DFT results

SOGGA11 run on trigonal intermetallic Ag3In4Sn in P3m1, Sn_Ag (q = 0) center (site 1 of 3), 32 atoms per supercell, pure elements as reference (remark: doubtful: it includes the strain energy of another functional's geometry) finished: defect formation energy = 0.06 eV
r²SCAN run on monoclinic Ag2NiCr2Se6 (silver nickel chromium selenide) in C2/m, Ni_Cr (q = 0) center, 33 atoms per supercell, pure elements as reference finished: defect formation energy = 1.34 eV
MACE-MPA-0 (machine-learned potential) run on orthorhombic ordered Ge0.125Si0.875 in Pmn2_1, Va_Si (q = 0) center (site 6 of 7), Si-rich limit, 32-atom supercell finished: defect formation energy = 2.66 eV
r2SCAN+rVV10 run on orthorhombic intermetallic CoNi3Cu4 in Cmm2, Va_Co (q = 0) center, 32 atoms per supercell, pure elements as reference finished: defect formation energy = 1.04 eV
AM05 run on CsNa2CuS2 in I4mm, neutral S vacancy (site 2 of 2), 30-atom cell, from the pure elements (remark: doubtful: it includes the strain energy of another functional's geometry) finished: defect formation energy = 3.86 eV
GGA-PBEsol run on Sc7GaN8 in C2/m, neutral Ga-on-Sc antisite (site 3 of 4), 32-atom cell, from the pure elements finished: defect formation energy = 4.32 eV
r²SCAN run on La2SbSe in P4/mmm, neutral Se vacancy, 32-atom cell, from the pure elements finished: defect formation energy = 5.25 eV
GGA-PBEsol run on monoclinic Al1 As2 Ga3 N2 in Pm, Li_i (q = 0) center, 32 atoms per supercell, pure elements as reference (remark: doubtful: a reported test of magnetic order or of stability may not show what is said of it) finished: defect formation energy = -0.68 eV
HSE06+D3(BJ) run on trigonal Hf2 S2 Se4 Ti1 in P-3m1, Ti_Hf (q = 0) center, 36 atoms per supercell, pure elements as reference (remark: doubtful: it includes the strain energy of another functional's geometry) finished: defect formation energy = 0.89 eV
r2SCAN+SOC run on tetragonal intermetallic YAu2GaAl in P4/nmm, Va_Ga (q = 0) center, 30 atoms per supercell, pure elements as reference (remark: doubtful: it includes the strain energy of another functional's geometry) finished: defect formation energy = 1.57 eV
LDA run on trigonal Ru3PtNi3Ge4 (ruthenium platinum nickel germanide) in P3m1, O_i (q = 0) center, 33 atoms per supercell, pure elements as reference (remark: doubtful: it includes the strain energy of another functional's geometry) finished: defect formation energy = -2.60 eV
SevenNet-l3i5 (machine-learned potential) run on trigonal Hf3TaSe8 (hafnium tantalum selenide) in P-3m1, Va_Se (q = 0) center (site 1 of 4), 36 atoms per supercell, pure elements as reference (remark: doubtful: it includes the strain energy of another functional's geometry) finished: defect formation energy = 2.78 eV
AM05 run on orthorhombic CuNiIrS4 (copper nickel iridium sulfide) in Imma, Va_Cu (q = 0) center, 28 atoms per supercell, pure elements as reference (remark: doubtful: it includes the strain energy of another functional's geometry) finished: defect formation energy = 1.00 eV
optB88-vdW run on orthorhombic Ge1 Sb2 Te4 in Pbam, Te_i (q = 0) center, 28 atoms per supercell, pure elements as reference (remark: doubtful: it includes the strain energy of another functional's geometry) finished: defect formation energy = 0.49 eV
vdW-DF2 run on tetragonal AgCu2I4 (silver copper iodide) in I-4, Va_Ag (q = 0) center, 35 atoms per supercell, pure elements as reference (remark: doubtful: it includes the strain energy of another functional's geometry) finished: defect formation energy = 0.42 eV
r2SCAN+rVV10 run on TaW3S3Se5 in Pm, neutral Se-on-S antisite (site 1 of 3), 24-atom cell, from the pure elements finished: defect formation energy = 0.56 eV